Calculated properties

HfCu3S4 in I-42m was studied in PET-MAD-S 1.6 (machine-learned potential), where its frequency of the lowest Γ-point optical mode (negative values denote imaginary frequencies) equals 68.01 cm-1. Within DFT (PBEsol), NNaSr in I4mm, #107 is found to have an E$_{form}$ of 0.22 eV/atom. Within DFT (LDA), Ca$_2$La$_4$NOSn$_2$ in I4/mmm, #139 is found to have an electronic density of states near the Fermi level (within about 0.2 eV) of 0.686 states/eV per atom. Within HISS, B$_4$NbNi in Cmmm, #65 (at the lattice parameters of ZrNiB$_4$) is found to have an electronic density of states near the Fermi level (within about 0.4 eV) of 0.244 states/eV per atom. HfIr$_2$Sc in P4/mmm, #123 was studied in DFT (r2SCAN), where its E$_{form}$ equals -1.06 eV/atom. Within HSE06+D3, indium(II) sulfide in P6$_3$/mmc, #194 is found to have a mass density of 4.542 g cm⁻³, an average nearest-neighbor distance ⟨d$_{NN}$⟩ of 2.515 Å, a unit cell dimension a of 3.872 Å, a c-axis length of 16.54 Å and a mean distance d$_{avg}$ of the 4 nearest atoms from the In site of 2.585 Å. In the lab, InS (orthorhombic, Pnnm) shows a density of 5.2 g/cm³ (298 K). LiLuSeTe in P3m1, #156 was studied in DFT (PBEsol), where its B$_0$ equals 38 GPa. Within DFT (r2SCAN), Cu$_4$HgLa$_2$Zn$_3$ in C222, #21 is found to have a cell volume per atom of 18.8 Å³ per atom. Sc4As3N in Pm-3m was studied in revTPSS (remark: doubtful: it includes the strain energy of another functional's geometry), where its energy relative to the composition-weighted average of ScN and ScAs in their Fm$\bar{3}$m forms equals 348.2 meV atom⁻¹. Within DFT (PBEsol), PbO2 in C2/m is found to have an E$_{form}$ of -0.85 eV/atom. In the lab, PbO2 (tetragonal, P42/mnm) shows a formation enthalpy of -276.6 kJ/mol (293 K). As$_2$Cu$_2$Ga$_4$SSe$_3$ in C2, #5 was studied in r2SCAN+D3(BJ), where its E$_{form}$ equals -0.54 eV/atom. Within OFR2, In$_4$IrNi in P4/mmm, #123 is found to have an E$_{form}$ of -0.22 eV/atom. VW$_2$Zr in P4/mmm, #123 (at the lattice parameters of NbVW$_2$) was studied in DFT (r2SCAN), where its electronic density of states near the Fermi level (within about 0.2 eV) equals 1.108 states/eV per atom, its mean Fermi speed equals 4.751 10⁵ m/s, its free-carrier plasma energy averaged over all directions equals 7.623 eV, its Drude ħω_p (ab-plane component) equals 7.820 eV, its Drude plasma frequency for light polarized along c equals 7.214 eV and its ρ$_{0λ}$ averaged over transport directions equals 5.135 10⁻¹⁶ Ω m². HgLi$_2$O$_4$Pb in I$\bar{4}$2m, #121 was studied in DFT (PBEsol), where its Voigt–Reuss–Hill shear modulus equals 16.75 GPa, its polycrystalline Young's modulus (Hill) equals 45.50 GPa, its C11 equals 130.5 GPa, its C12 equals 71.50 GPa and its C13 equals 59.59 GPa. Pb5Ge2S5Se2 in R3m was studied in hybrid DFT (HSE06), where its calculated lowest direct band-gap energy E$_{dir}$ equals 0.811 eV. Within DFT (PBEsol), GeMoSi in C2/c, #15 is found to have an E$_{form}$ of -0.31 eV/atom. Within hybrid DFT (HSE06), C$_2$CrN$_4$Nb$_4$V in Cm, #8 ((100) biaxial strain, ε = +1.5%) is found to have a calculated E$_g$ of 0.00 eV. As$_2$BaTi in P6$_3$/mmc, #194 was studied in HISS, where its cell volume per atom equals 24.4 Å³ per atom. Ag$_2$CuW in I4/mmm, #139 (at the lattice parameters of WRh$_2$Cu) was studied in vdW-DF3-opt1, where its electronic density of states near the Fermi level (within about 0.2 eV) equals 0.730 states/eV per atom and its mean Fermi speed equals 2.871 10⁵ m/s. famatinite Cu3SbS4 in I-42m (+2% uniaxial strain along [100], other dimensions held) was studied in mBEEF, where its electronic density of states near the Fermi level (within about 0.2 eV) equals 0.181 states/eV per atom. V3Zn6Al2Ga in C2/m (at 8 GPa) was studied in DFT (PBEsol) (remark: without LO-TO splitting), where its highest-frequency Γ mode without LO–TO splitting equals 387 cm-1. Within optB86b-vdW, Al$_6$Co$_4$NbTa in I4/mmm, #139 ((100) biaxial strain, ε = +1%) is found to have a cell volume per atom of 13.3 Å³ per atom. Within MVS, PtS$_2$Te$_2$Ti in P3m1, #156 is found to have an electronic density of states near the Fermi level (within about 0.2 eV) of 0.499 states/eV per atom, an electron spin polarization in an energy window around E$_F$ of 69.07 % and a maximum local spin moment of 0.250 μ_B. Within DD-r2SCANH, rhombohedral NaAg2ScCl6 in R-3 (+1% [1-100] uniaxial strain) (remark: doubtful: differences from other cells or methods may come from unequal k-meshes, smearings or other settings) is found to have a calculated E$_g$ of 6.02 eV.